Simulation summary

Formula & Space group & System & Functional & Remark & Result \\
\hline
HfFeGe(0 0 1) & I4/mmm & 6.6 Å thin film & r2SCAN & - & D(E) averaged from about 0.2 eV below to about 0.2 eV above EF 0.519 states/eV per atom; spin polarisation near the Fermi level -12.27 %; maximum site-projected spin moment 2.607 μ_B \\
HfNb6Mo2 & C2/m & - & PBEsol & - & D(E) averaged from about 0.2 eV below to about 0.2 eV above EF 1.110 states/eV per atom \\
Si2CGe(0 1 0) & C2/m & 3.5 Å thin film & LDA & - & D(E) averaged from about 0.2 eV below to about 0.2 eV above EF 0.063 states/eV per atom \\
MnFe5Al6 & Cmmm & (010) surface, 18.2 Å film & r2SCAN & doubtful: the cells may be in different spin or electronic states, so their differences needn't come from the stated change & D(E) averaged from about 0.2 eV below to about 0.2 eV above EF 0.464 states/eV per atom; spin polarisation near the Fermi level -25.02 % \\
Mg2Pd5Al(1 0 0) & Pbam & 13.5 Å thin film & r2SCAN & - & D(E) averaged from about 0.2 eV below to about 0.2 eV above EF 0.303 states/eV per atom \\
Sc2As(10-10) & P-62m & 6.3 Å thin film & PBEsol & - & D(E) averaged from about 0.2 eV below to about 0.2 eV above EF 1.197 states/eV per atom \\
Ir2Rh & - & (001) film, about 11 Å thick & HSE06 & - & D(E) averaged from about 0.2 eV below to about 0.2 eV above EF 0.875 states/eV per atom \\
La5Se4S(1 1 0) & I4/mmm & 6.0 Å thin film & r2SCAN & - & D(E) averaged from about 0.2 eV below to about 0.2 eV above EF 0.439 states/eV per atom \\
Ti3Se2 & I4/mmm & two-dimensional crystal, layer count 2 & mBEEF & - & D(E) averaged from about 0.2 eV below to about 0.2 eV above EF 0.407 states/eV per atom \\
ZrNiSi(0 0 1) & P4/nmm & 6.3 Å thin film & TM & - & D(E) averaged from about 0.2 eV below to about 0.2 eV above EF 0.499 states/eV per atom \\
Ca3Ag2(1 0 1) & P4/mbm & 11.4 Å thin film & HSE12s & - & D(E) averaged from about 0.2 eV below to about 0.2 eV above EF 0.601 states/eV per atom \\
Ga-III & I4/mmm & (110) surface, 9.9 Å film & LDA & - & D(E) averaged from about 0.2 eV below to about 0.2 eV above EF 0.435 states/eV per atom \\
PdAuBi6 & R-3 & - & r2SCAN+SOC & - & D(E) averaged from about 0.2 eV below to about 0.2 eV above EF 0.539 states/eV per atom \\
Zr4C2SbS(11-20) & P-6m2 & 8.5 Å thin film & PBEsol & - & D(E) averaged from about 0.2 eV below to about 0.2 eV above EF 0.534 states/eV per atom \\
NbSn3S8 & P2/m & two-dimensional crystal, 1 monolayer & mTASK & doubtful: the cells may differ in a second way, such as a distortion that only some of them made, so their differences needn't come from the stated change & D(E) averaged from about 0.2 eV below to about 0.2 eV above EF 0.156 states/eV per atom \\
TaNb2VN4 & P3m1 & (11-20) surface, 4.3 Å film & r2SCAN & doubtful: the cells may be in different spin or electronic states, so their differences needn't come from the stated change & D(E) averaged from about 0.2 eV below to about 0.2 eV above EF 0.683 states/eV per atom \\